PBEsol gives wurtzite GaN with Mg on 4.17% of the cation sites and Hf on 4.17% of the cation sites (stress-free, one quasi-random Ga44Mg2Hf2N48 cell, uniform polarization reversal through the layered hexagonal structure) (remark: not checked against measurements) a switching barrier of 396.4 meV per formula unit, an energy of the reversed state relative to the start, with the dopants left in place of 0.9 meV per formula unit and a spontaneous polarization (half the charge switched along c) of 130.8 μC/cm².
ωB97X-D3(BJ) gives gaseous ZnHCl⁺ (doublet, cation of: chlorohydridozinc) a harmonic wavenumber (mode 1 of 4 in ascending order) of 253 cm-1, a harmonic wavenumber (mode 2 of 4 in ascending order) of 284 cm-1, a harmonic wavenumber (mode 3 of 4 in ascending order) of 318 cm-1 and a harmonic wavenumber (mode 4 of 4 in ascending order) of 2056 cm-1.
rev-vdW-DF2 gives the reaction NH3* + F* → NH2* + HF* on the Ir(111) surface (remark: this method missed its lab check; a lower minimum lies just before the saddle) an activation barrier from the separately adsorbed reactants of 0.84 eV.
HSE06 gives arsenic at an interstitial site (As_{i}) in corundum-type gallium oxide (remark: a lower state may be missing; the host's gap may be too narrow; this method missed its lab check) a transition level above valence band (+3/+1) of 3.53 eV and a transition level below conduction band (+3/+1) of 1.10 eV.
HSE06 ΔSCF on r2SCAN+rVV10 geometries predicts that a Ti atom (bonded to 12 C) of gaseous bis(cyclopentadienyl)dimethyltitanium (TiCp2Me2) (gas phase, single molecule) (remark: its calibration, in a metal, may not carry over; less sure for a transition metal in a compound) has a core-level Ti 2p3/2 binding energy (from the vacuum level, calibrated to one measured line) of 460.70 eV.
ωB97X-D3(BJ) predicts that gaseous Ir(allyl)(CO) (name: (allyl)(carbonyl)iridium) has a shortest Ir-C distance (center to ligand) of 1.863 Å, a longest Ir-C distance (center to ligand) of 2.204 Å and a C-Ir-allyl angle of 132 degrees.
RPBE on r2SCAN+rVV10 geometries gives one Cu atom on free-standing monolayer h-BN with a single B vacancy, at 6% biaxial tension (remark: the same calculation in r2SCAN+rVV10 missed its lab check) a binding energy (at its deepest site, against the free atom, positive if bound) of 5.79 eV, an energy relative to the free atom (at the transition state for passing through) of -5.58 eV, an energy relative to an adatom on the pristine sheet (at its deepest site) of -5.78 eV and an energy relative to an adatom on the pristine sheet (at the transition state for passing through) of -5.58 eV.
a mean-field microkinetic model on RPBE//rev-vdW-DF2 (worse than guessing on published processes) predicts that the RhCl3/Si3H8 thermal ALD process for RhSi on Si-terminated RhSi(011) (MnP type, b < a < c setting) (doses: 10 Pa for 2 s then 100 Pa for 10 s, with 5 s purges) (remark: this model missed its lab check; growth from the precursor alone may be false; some by-products' volatility is assumed; saturation is unsure, as dense layers rebuild the surface; unlimited, CVD-like growth from an endless supply of gas, off the film's composition) has a net Rh growth per cycle (400 °C) of 28000 atoms/nm² and a net Si growth per cycle (400 °C) of 1.2 atoms/nm².
ωB97M-V//ωB97X-D3(BJ) gives the ClO2 + F⁺ + 2e⁻ channel in the electron ionization of gas-phase ClO2F (remark: not checked against measurements) a thermochemical threshold energy at 0 K of 19.56 eV.
PBEsol predicts that pentatitanium trisilicide (P63/mcm) (remark: not checked against measurements) has a product ρλ of resistivity and mean free path (constant mean free path, along a) of 26.1 ×10⁻¹⁶ Ω m², a product ρλ of resistivity and mean free path (constant mean free path, along c) of 16.0 ×10⁻¹⁶ Ω m² and a product ρλ of resistivity and mean free path (constant mean free path, averaged over directions) of 21.5 ×10⁻¹⁶ Ω m².
PBEsol ΔSCF on r2SCAN geometries gives Ge on Si's site next to N on Si's site in diamond cubic Si (Fd-3m) (charge -1, atom: Si with 1 N at 1.83 Å and 3 Si at 2.35 to 2.43 Å, 1.8 Å from the defect) (remark: such values missed their lab check; one k-point can split like atoms by about 0.3 eV; the frozen core may make Si's shifts 10 to 20% too large) a core-level Si 2p binding-energy shift (relative to the perfect crystal) of 0.57 eV.
transition-state theory on r2SCAN+rVV10 gives bis(ethylcyclopentadienyl)ruthenium adsorbed on a full inhibitor layer of trimethoxy(propyl)silane (bound by Si(nPr)(OMe)3 + H* → SiC5H13O2* + CH4O; 1.8 per nm²) on TiN(111) + 1 ML O (next-layer N sites) + 1/3 ML H (on O) (in-plane cell area 1.62 nm², pressure of the gas 10 Pa) (remark: not checked against measurements; with estimated vibrations) a log10 of the equilibrium fractional coverage by the intact molecule, ignoring reactions (250 °C) of -7.1.
transition-state theory on rev-vdW-DF2//r2SCAN+rVV10 gives tetrakis(dimethylamido)hafnium adsorbed on a full inhibitor layer of 1,2,4-triazole (bound by triazole → C2H3N3*; 3.8 per nm²), less one molecule per cell, on clean (0001) surface of ruthenium (in-plane cell area 1.57 nm², pressure of the gas 10 Pa) (remark: not checked against measurements; it binds more strongly between the inhibitors; with estimated vibrations) a log10 of the equilibrium fractional coverage by the intact molecule, ignoring reactions (250 °C) of -8.4.
HSE06 on r2SCAN geometries predicts that a Zn atom (bonded to 4 O; 3.79 Å from the defect) at interstitial H (charge -1; as a hydroxyl; nearest metals Zn at 2.2 Å, Zn at 2.4 Å, Zn at 2.4 Å, In at 2.6 Å and Zn at 2.7 Å) in a-In-Zn-O (cation ratio In:Zn = 1:3) (remark: such values missed their lab check; a learned potential made the glass; it may ionize in a larger cell; metals trap two of the electrons, and in HSE06 such forms are almost never as stable as charge +1; includes a lasting rearrangement of the glass) has a quadrupole coupling C_Q of ⁶⁷Zn of 47.1 MHz.
PBE0-D3(BJ) gives gaseous TaH(OMe)4 a dipole moment of 1.57 D, a HOMO energy of -7.36 eV, a calculated HOMO-LUMO gap of 7.04 eV, a zero-point energy of 459.1 kJ/mol, a standard entropy at 298 K of 518 J/(mol K) and a harmonic wavenumber of the strongest infrared band of 1193 cm-1.
B2GP-PLYP-D3(BJ)//ωB97X-D3(BJ) predicts that the dipolar dissociation (DD) channel e⁻ + Pt(OAc)2 → [OAc]⁻ + [Pt(OAc)]⁺ + e⁻ (gas phase) (remark: not checked against measurements) has a thermochemical threshold energy at 0 K of 9.66 eV.
ωB97M-V/SMD//B3LYP-D4 with no outer waters and a literature proton hydration energy predicts that the dissociation of aqueous [Ru(C3H4N2)(H2O)5]²⁺ into [Ru(C3H4N2)(OH)(H2O)4]⁺ and H⁺ (ligand, in any protonation state: pyrazole) (remark: this method missed its lab check; the method's mean absolute error on like measurements is 4.1 log units) has a pKa at 25 °C of 8.4 and a standard Gibbs energy of reaction at 25 °C of 48.2 kJ/mol.
rev-vdW-DF2 predicts that an adlayer of atomic B on Ni(111) (0.85 nm² cell) (remark: the surface itself rearranges; lies above a mixture of thinner and denser layers in rev-vdW-DF2; may be far too high, as forms that rebuild the surface were set aside) has a work function (9.4 per nm²) of 5.11 eV and a mean Bader charge per adsorbate (9.4 per nm²) of -0.06 e.
HSE06//r2SCAN+rVV10 gives initially bare m-HfO2(-111) at an oxygen replacement density of 1.5 nm⁻², with 2 Br taking the place of each O (in-plane supercell area: 1.31 nm2) a highest occupied level of the slab (relative to vacuum) of -7.53 eV and a lowest unoccupied level of the slab (relative to vacuum) of -2.64 eV.
r2SCAN gives the oxygen–oxygen complex (O_{i}–O_{i}) in 4H-silicon carbide (P63mc) (4H polytype, charge 0, Cs symmetry, local vibrational mode: the 3rd highest of 4, mostly of atoms other than the defect's O and O) (remark: may lie within the host's longitudinal optical band) a share of the mode's kinetic energy (on a C 1.39 Å from the defect's O) of 0.76, a share of the mode's kinetic energy (on a nearby Si, the higher in share of 2 such) of 0.09 and a share of the mode's kinetic energy (on a nearby Si, the lower in share of 2 such) of 0.09.
HSE06 predicts that polar o-ZrO2 co-doped with cation-site Y (12.5%) and anion-site F (6.25%) (zero stress, single Zr28Y4O60F4 SQS, single domain, axis 1 ∥ long axis, axis 3 ∥ P (fluorite reference)) (remark: not checked against measurements) has an elastic constant C11 of 336 GPa, an elastic constant C22 of 378 GPa, an elastic constant C33 of 375 GPa, an elastic constant C23 of 128 GPa, an elastic constant C13 of 100 GPa and an elastic constant C12 of 130 GPa.
transition-state theory on optB88-vdW//r2SCAN+rVV10 gives pentakis(dimethylamido)tantalum adsorbed on Cu2O(100) with 5.6 bridging OH per nm² (a model of copper's native oxide) (1.43 nm² cell, gas at 10 Pa) (remark: not checked against measurements) a log10 of the equilibrium fractional coverage by the intact molecule, ignoring reactions (250 °C) of -3.8.
PBE0-D3(BJ)//ωB97X-D3(BJ) gives the gas-phase oxidative addition Rh(C2H4)(acac) + Si2H6 → Rh(C2H4)(SiH3)2(acac) (acac: acetylacetonate) (remark: the same calculation in ωB97M-V missed its lab check on transition metals' reaction enthalpies; the bond is only partly broken in the product) a reaction enthalpy at 298 K of -189.0 kJ/mol.
HSE06 predicts that an interstitial N2 molecule in amorphous In-Ga-Zn oxide (In:Ga:Zn = 4:1:1) (at a site beside a void where it rests at charge 0 as an N2 molecule, with N bonded to no metal, and N bonded to no metal, Fermi level at the conduction band minimum, against N2 gas) (remark: a learned potential made the glass; not checked against measurements; without dispersion; one site in one model) has a formation energy (charge 0) of 0.83 eV.
ωB97M-V//r2SCAN+rVV10 gives the SiH2I2/Ge(100) adsorption system, bare p(2×2) substrate with buckled dimers (coverage 0.78 per nm², reacted: split into SiH2I (on Ge) and I (on Ge), 1 I-Si bond opened) (remark: the same calculation in r2SCAN+rVV10 missed its lab check) a reactive adsorption energy from the gas (negative if exothermic) of -2.49 eV.
scalar-relativistic r2SCAN predicts that the silicon–ruthenium neutral-atom pair in isolation (positive sign corresponds to δ+ on Ru, lowest electronic state obtained) has a dipole moment (0.2 Å apart) of -0.81 D, a dipole moment (0.25 Å apart) of -1.93 D, a dipole moment (0.3 Å apart) of -2.83 D, a dipole moment (0.35 Å apart) of -3.61 D, a dipole moment (0.4 Å apart) of -1.79 D and a dipole moment (0.45 Å apart) of -1.73 D.
HSE06 ΔSCF on r2SCAN geometries predicts that a metal with a share of the trapped electrons at interstitial H (charge -1; with two electrons trapped on metals) in low-density a-InGaZnO4 (ρ = 5.53 g/cm³) (remark: not checked against measurements; a learned potential made the glass; without the cell's charged background, about 0.2 eV higher per unit of positive charge; some sites may ionize in a larger cell; some sites aren't minima in HSE06; most sites include a lasting rearrangement of the glass; most sites are probably less stable than at charge +1) has a core-level In 3d binding-energy shift (relative to its element's mean in the defect-free film, mean over 38 sites where that is In) of -0.38 eV, a core-level In 3d binding-energy shift (relative to its element's mean in the defect-free film, lowest of 38 sites where that is In) of -1.16 eV, a core-level In 3d binding-energy shift (relative to its element's mean in the defect-free film, highest of 38 sites where that is In) of 0.36 eV, a core-level In 3d binding-energy shift (relative to its element's mean in the defect-free film, mean over the 10 sites where it's bonded to 3 O) of -0.39 eV, a core-level In 3d binding-energy shift (relative to its element's mean in the defect-free film, mean over the 22 sites where it's bonded to 4 O) of -0.40 eV and a core-level In 3d binding-energy shift (relative to its element's mean in the defect-free film, mean over the 5 sites where it's bonded to 5 O) of -0.36 eV.
PBEsol predicts that vacancy-mediated magnesium diffusion on the tantalum sublattice in θ-tantalum nitride (P-6m2) (path: the lowest for long-range travel within one plane) (remark: not checked against measurements) has a migration barrier at a hydrostatic volume change of -1.5% of 3.128 eV, a migration barrier at a hydrostatic volume change of +1.5% of 3.121 eV, a migration barrier at -2% biaxial strain in the (001) plane of 3.168 eV, a migration barrier at +2% biaxial strain in the (001) plane of 3.012 eV, a migration barrier at -1% strain under uniaxial stress along [100] in the most favourable orientation of 3.079 eV and a migration barrier at +1% strain under uniaxial stress along [100] in the most favourable orientation of 3.083 eV.
HSE06 on r2SCAN+rVV10 geometries predicts that Gd-substituted wurtzite AlN (16.7% cation-site substitution) ((0001) film under +1% biaxial strain, one quasirandom Al40Gd8N48 supercell, lowest of the unconstrained polarization-reversal paths found, 48 f.u. reversed) (remark: not checked against measurements) has a switching barrier of 58.4 meV per formula unit.
r2SCAN+rVV10 predicts that polar orthorhombic ZrO2 (space group Pca2_1) with 3.12% of the cations replaced by La and 3.12% by Ta (zero stress, single Zr30LaTaO64 SQS, single domain, axis 1 ∥ long axis, axis 3 ∥ P (fluorite reference)) (remark: not checked against measurements) has a piezoelectric constant d33 of -3.1 pm/V, a piezoelectric constant d31 of -3.4 pm/V, a piezoelectric constant d32 of -2.7 pm/V, a piezoelectric constant d15 of -3.1 pm/V, a piezoelectric constant d24 of 9.0 pm/V and a piezoelectric constant d33,f of a clamped film (along c) of -5.08 pm/V.
RPBE//rev-vdW-DF2 predicts that CpH adsorbed on Si-terminated ZrSi2(021) (axes c < a < b) (remark: the same calculation in rev-vdW-DF2 missed its lab check) has an adsorption energy (negative if bound) of -0.26 eV and a formation energy (against CH4(g) and H2(g)) of 6.24 eV.
r2SCAN gives an In atom (bonded to 5 O and 1 H; to 6 O without the defect; 2.01 Å from the defect) at an O vacancy holding one H (charge -1; as H on metal; the missing O was bonded to 3 In; nearest metals In at 2.1 Å, In at 2.2 Å, In at 2.4 Å, Ga at 2.9 Å and In at 3.5 Å) in amorphous In-Ga-Zn oxide (In:Ga:Zn = 10:1:1) (remark: not checked against measurements; a learned potential made the glass; it may ionize in a larger cell; metals trap two of the electrons, and in HSE06 such forms are almost never as stable as charge +1; includes a lasting rearrangement of the glass; without the cell's charged background, about 0.2 eV higher per unit of positive charge; with the core hole its sign may differ) an initial-state In 1s binding-energy shift (relative to its element's mean in the defect-free film) of 0.10 eV and an initial-state In 1s binding-energy shift (relative to the same atom without the defect) of 0.53 eV.